Q: What does ωB97M-V/C-PCM//B3LYP-D4 give for the oxidative attack of the ClO⁻ ion in water on the Si–Si bond of SiF₂-Si at a (100)-type edge of the hydrogen-terminated Si10 cage model of silicon (3 additional explicit water molecules, 1 M etchant, single-step oxidation) (remark: this method missed its lab check; rough, as its top isn't a saddle; only the oxidant's O transfer was searched, and its Cl transfer may be much faster)?
A: The Gibbs free energy barrier at 25 °C (largest rise from the reactants or any preceding minimum) is 38.3 kJ mol⁻¹ and the log10 of the per-bond transition state theory rate in s⁻¹ at 25 °C in 1 M etchant is 6.1.

Q: What does PBE0-D3(BJ)/SMD//B3LYP-D4 give for the aqueous cleavage of the Si-O bond of Si(OSi(OH)3)F2-OSi(OH)3 (a cluster model of SiO2) by HF2⁻ (3 further explicit waters, etchant at 1 mol/L, an alternative to the lowest path found, associative path) (remark: this method missed its lab check; rough, as a constrained structure stands in for a saddle)?
A: The Gibbs free energy barrier at 25 °C (largest rise from the reactants or any preceding minimum) is 31.7 kJ mol⁻¹.

Q: What does ωB97M-V/SMD//B3LYP-D4 give for the aqueous oxidation of the Si-Si bond of SiH2(OH)-SiH2BH3⁻ (a cluster model of boron-doped silicon) by peracetic acid (explicit solvation by 3 extra H2O, etchant conc. 1 M, nonconcerted oxidation, alternate mechanism to the lowest found) (remark: this method missed its lab check)?
A: The Gibbs free energy barrier at 25 °C (largest rise from the reactants or any preceding minimum) is 97.9 kJ mol⁻¹.

Q: What does DLPNO-CCSD(T)/CBS//B3LYP-D4 plus ωB97M-V/SMD solvation give for Si–Br bond cleavage in SiH₃-Br by HF₂⁻ in aqueous solution (associative pathway, 3 additional explicit waters, etchant concentration 1 mol/L) (remark: this method missed its lab check; rough, as its top isn't a saddle)?
A: The Gibbs free energy barrier at 25 °C (largest rise from the reactants or any preceding minimum) is 23.8 kJ mol⁻¹ and the log10 of the per-bond transition state theory rate in s⁻¹ at 25 °C in 1 M etchant is 8.6.